Calculated properties

According to DFT-r2SCAN, a Ga atom (neighbours O at 1.81, 1.86, 1.94 and 2.18 Å; H at 1.68 Å; nearest metal Ga at 2.95 Å; 1.68 Å from the defect) at an O vacancy holding two H (charge +2; as one H on metal and a hydroxyl; the missing O was bonded to 3 Ga; nearest metals Ga at 1.9 Å, Ga at 2.0 Å, Ga at 2.1 Å, Zn at 3.0 Å and Ga at 3.1 Å) in gallium zinc oxide (amorphous, 5 Ga per 1 Zn) (remark: not checked against measurements; a learned potential made the glass; without the cell's charged background, about 0.2 eV higher per unit of positive charge; with the core hole its sign may differ) has a Ga 1s XPS binding energy shift (initial-state approximation) referenced to the mean of all Ga sites in the defect-free film of 0.46 eV and a defect-induced initial-state shift in the Ga 1s binding energy of the same atom of 0.70 eV.
At the DFT-r2SCAN level, a Ga atom (bonded to 5 O; 3.07 Å from the defect) at interstitial H (charge -1; as H on metal; nearest metals Ga at 1.6 Å, Ga at 2.2 Å, Ga at 2.6 Å, In at 2.8 Å and Ga at 3.1 Å) in amorphous In-Ga oxide (In:Ga = 1:2) (remark: not checked against measurements; a learned potential made the glass; usually not the lowest form at this charge; without the cell's charged background, about 0.2 eV higher per unit of positive charge; with the core hole its sign may differ) shows a Ga 1s XPS binding energy shift (initial-state approximation) referenced to the mean of all Ga sites in the defect-free film of 0.20 eV and a defect-induced initial-state shift in the Ga 1s binding energy of the same atom of 0.01 eV.
At the DFT-r2SCAN level, a Ga atom (bonded to 5 O; to 4 O without the defect; 3.57 Å from the defect) at an O vacancy with two H 3.9 and 4.1 Å away (charge 0; as two H on metals; the missing O was bonded to 3 Ga; the metals nearest to the vacant site are Ga at 2.1 Å, Ga at 2.1 Å, Ga at 2.8 Å, Ga at 2.9 Å and Ga at 2.9 Å) in indium gallium oxide (amorphous, 1 In per 5 Ga) (remark: not checked against measurements; a learned potential made the glass; includes a lasting rearrangement of the glass; with the core hole its sign may differ) shows a Ga 1s XPS binding energy shift (initial-state approximation) referenced to the mean of all Ga sites in the defect-free film of 0.37 eV and a defect-induced initial-state shift in the Ga 1s binding energy of the same atom of 0.37 eV.